Computed values

Cl at the asymmetric 82° grain boundary (-1 3 -2)/(-1 0 1) in C54 TiSi2, lowest arrangement found, 4.97 solute atoms per nm², with a the shortest axis and c the longest
functional: r2SCAN
remark: not checked against measurements; the solute changed the boundary's structure; a lower structure may exist
average segregation energy per impurity atom with respect to its preferred site in bulk TiSi2 (negative = favourable): -3.76 eV